Calculated properties

* amorphous Al2O3 with 7.2 OH/nm², MoO2Cl2 adsorbed on a full inhibitor layer of benzotriazole (bound by benzotriazole + OH* → C6H4N3* + H2O; 3.6 per nm²), less one molecule per cell,, A = 1.11 nm² per cell: ωB97M-V//r2SCAN+rVV10 (remark: not checked against measurements; includes a rearrangement of the surface; one patch of a glass that a learned potential made; the slab has a lower form) molecular ΔE_ads (negative for binding) -1.33 eV